Within PBEsol, rhombohedral Li₂MgHgF₆ (No. 146) is found to have a static dielectric constant of 10.
orthorhombic InAl₃PAs₃ (No. 25) was studied in PBEsol (remark: doubtful), where its static dielectric constant equals 12.
Experimentally, BiNbO4 (Pnna) has a static permittivity of 41.5 (ceramic, microwave, with 0.4 wt% B2O3 sintering aid, sintered 960 C). monoclinic bismuth orthoniobate (No. 15) was studied in r2SCAN+D3(BJ), where its static dielectric constant equals 54.
Within LDA, B2PAs (P-4m2) (at 4 GPa) (remark: doubtful) is found to have a static dielectric constant of 10.
Within PBEsol, orthorhombic MgZn₃Se₃Te (No. 38) (under biaxial strain of +3% in the (001) plane) (remark: doubtful) is found to have a static dielectric constant of 10.
brownmillerite C2A was studied in r²SCAN, where its static dielectric constant equals 12.
monoclinic Sr₄S₂BrCl₃ (No. 8) was studied in PBEsol, where its static dielectric constant equals 7.
Within r²SCAN, orthorhombic LaAuO₃ (No. 40) is found to have a static dielectric constant of 14.
Experimentally, unstrained Ba2ScNbO6 (phase not stated) has a static permittivity of 35.7 (ceramic, microwave). Within r²SCAN, Ba2ScNbO6 (C2/m) (on the lattice of Sr2ScNbO6) is found to have a static dielectric constant of 32.
Ag2CaPbCl6 (R3) was studied in PBEsol, where its static dielectric constant equals 11.
Within r²SCAN, triclinic Sr₂Se₃S₃ (No. 1) (remark: doubtful) is found to have a static dielectric constant of 10.
Within PBEsol, triclinic Zn₃CdIn₂P₂N₈ (No. 1) (remark: doubtful) is found to have a static dielectric constant of 12.
Within r²SCAN, tetragonal Li₄PoTe (No. 123) is found to have a static dielectric constant of 9.
Within r²SCAN, CaLaAsS (R3m) is found to have a static dielectric constant of 20.
In the lab, unstrained SrWO4 (I41/a) shows a static permittivity of 7.9 (ceramic, microwave frequency). scheelite strontium tungsten oxide (No. 88) (under uniaxial strain of +1.6% in the [110] direction) was studied in r2SCAN+D3(BJ), where its static dielectric constant equals 9.
monoclinic Cs₂Al₂As₂S (No. 12) (at the lattice parameters of Cs₂Al₂P₂S) was studied in r²SCAN, where its static dielectric constant equals 9.